Calculated properties

With DFT-PBEsol, we obtain for Lu6Al2O [Fm-3m, cubic] a Poisson's ratio from the Hill-averaged bulk and shear moduli of 0.230, a polycrystalline longitudinal elastic wave velocity v_l of 3.801 km s⁻¹, a speed of sound (shear waves, polycrystal) of 2.252 km s⁻¹ and a Debye temperature Θ_D from the average sound velocity of 267.6 K.
Calculations on AuCuIn2O4 [P-6m2] with DFT-r2SCAN yield a crystal density of 8.094 g/cm³, a mean distance to the closest neighbouring atom of 1.999 Å, a cell parameter a of 3.314 Å, a c of 11.96 Å and a mean distance between the indium site and the 6 closest atoms of 2.182 Å.
Calculations on Ag3SbO4 [P-43n] (-2% uniaxial strain along [110]) with BEEF-vdW yield a calculated band gap of 0.0 eV.
With DFT-r2SCAN, we obtain for NbNi6Si [P-6m2, hexagonal] an electron-phonon resistivity at 300 K of 19 μΩ-cm.
Calculations on CuZn2AlSe4 [I-42m, tetragonal] with optB88-vdW yield a harmonic average of the effective mass of holes over crystal directions of 0.353 m0.
Calculations on CsNbO3 (caesium niobate) [R3m, rhombohedral] with r2SCAN+D3(BJ)-ATM yield a mean electronic dielectric constant ε_∞ of 4.410, an isotropically averaged refractive index n(λ → ∞) of 2.100 and a n_e − n_o of -0.189.
Calculations on Zn2Hg2SeTe3 [Pmm2, orthorhombic] with N12 yield a heat of formation of -0.3 eV/atom.
With r2SCAN+D3(BJ), we obtain for Hf3Te2 [I4/mmm, tetragonal] (ε_[100] = +1.5%, uniaxial) a lowest ω_opt(Γ) (< 0 if imaginary) of 59.31 cm-1.